tetragonal TiIrGa$_5$ (space group P4/mmm), point defect $\mathrm{Si_{Ga}}$ (11-fold site), with 10% silicon by optPBE-vdW -> density of states within about 0.4 eV of the Fermi energy 0.484 states/eV per atom
orthorhombic Ba$_2$Pd$_4$AuSn$_3$ (space group C222) by DFT-PBEsol -> density of states within about 0.4 eV of the Fermi energy 0.549 states/eV per atom
Mn3Pd4In (space group I4/mmm), Ga substituting for In, 1 in 4 by SOGGA -> density of states within about 0.4 eV of the Fermi energy 0.405 states/eV per atom, spin polarization near the Fermi level 0.52 %, net μ$_{spin}$ per cell 0.111 μ_B, highest spin moment of any atom 3.798 μ_B
cubic MgIrCuAl (space group F$\bar{4}$3m), point defect $\mathrm{Pd_{Ir}}$, 1 in every 8 substituted by SCAN (remark: doubtful) -> density of states within about 0.4 eV of the Fermi energy 0.355 states/eV per atom